Calculated properties

Cs2CaH4 [I4/mmm]
functional: DFT-HSE06
computed VBM–CBM gap: 4.05 eV